formula & symmetry & case & theory & remark & result \\
\hline
wurtzite BeO & P63mc & C on Be's site, charge -2, C relaxed off the site, like an interstitial beside a vacancy, no free-carrier scattering, 1e20 defects/cm³ & HSE06 (partly with r2SCAN force constants) + T-matrix and Boltzmann transport & the same calculation in r2SCAN missed its lab check on dopants that give free carriers; the defect's scattering is probably a little low & lattice thermal conductivity at 300 K (perpendicular to c) 128 W/(m K); lattice thermal conductivity at 300 K (along c) 128 W/(m K) \\
the reaction N2H4* → 2 NH2* on Mo(110) precovered with 2.3 (EtCp) per nm² & - & 1.75 nm² cell & r2SCAN+rVV10//rev-vdW-DF2 & the same calculation in rev-vdW-DF2 missed its lab check on clean surfaces' barriers; the clean surface's cell may differ in width & energy of the transition state less that on the clean surface, both relative to the gas 0.71 eV \\
monoclinic HfO2 & P21/c & Mg on Hf's site next to W on Hf's site, charge -2, spin 1, about C1 symmetry, nucleus: Hf with 7 O at 2.04 to 2.24 Å, 3.42 Å from the atom with the most spin & PBEsol on HSE06 geometries & hardly checked against measurements for such a metal; the isotropic part lacks core polarization & isotropic ¹⁷⁷Hf hyperfine coupling a 6.50 MHz; axial ¹⁷⁷Hf hyperfine coupling b (A∥ = a + 2b) 0.15 MHz \\
a-InGaZnO (In:Ga:Zn = 1:3:2) & - & O atom (bonded to 2 Ga and 2 Zn; to 1 Ga and 2 Zn without the defect; 3.21 Å from the defect) at an O vacancy (charge 0; the missing O was bonded to 2 Ga and 2 Zn; nearest metals Zn at 1.5 Å, Ga at 1.5 Å, Zn at 2.3 Å, Ga at 2.3 Å and Ga at 3.5 Å) & LAK on r2SCAN geometries & such values missed their lab check; a learned potential made the glass & quadrupole coupling C_Q of ¹⁷O -3.10 MHz \\
bare bixbyite In2O3(111) & - & etch step *OH + *OH → *O + H2O(g) (H2O forming from OH and a neighbouring OH; once the site has reacted with 2 HCl), 1.78 nm² cell & rev-vdW-DF2//r2SCAN+rVV10 & not checked against measurements; the initial surface may have a lower form; the product is barely a minimum & reverse barrier (from the adsorbed products) 0.02 eV \\
tetragonal SiO$_{2}$ & P4$_{2}$/mnm & rutile-type structure, uniaxial tension along [110], other stresses relaxed & DFT (r2SCAN) & past the first instability in r2SCAN & lowest phonon frequency (over a small supercell's wavevectors without the translations, negative if imaginary, at 5% tensile strain) -1.45 THz; lowest phonon frequency (over a small supercell's wavevectors without the translations, negative if imaginary, at 7.5% tensile strain) -7.63 THz; lowest phonon frequency (over a small supercell's wavevectors without the translations, negative if imaginary, at 12.5% tensile strain) -11.17 THz \\
aqueous oxidation of the Si-P bond of Si(OH)3-PH2 (a cluster model of phosphorus-doped silicon) by H2O2 & - & reactants plus 3 explicit H2O, etchant conc. 1 M, multistep oxidative route & DLPNO-CCSD(T)/CBS//B3LYP-D4 plus ωB97M-V/SMD solvation & this method missed its lab check & Gibbs energy of the reactant complex relative to the separated reactants (25 °C) 24.4 kJ/mol; Gibbs energy of the intermediate relative to the separated reactants (adduct, 25 °C) 92.1 kJ/mol; Gibbs energy of the second transition state relative to the separated reactants (P-O forms, Si-P breaks, O-O breaks and 2 H transfers, 25 °C) 108.5 kJ/mol; Gibbs energy of the product complex relative to the separated reactants (25 °C) -421.7 kJ/mol \\
reaction RhCp(CO)2* → Rh(CO)2* + (Cp)* on Rh(100) & - & - & optB88-vdW//rev-vdW-DF2 & the same calculation in rev-vdW-DF2 missed its lab check & energy of the transition state relative to the gas-phase reactant -3.80 eV \\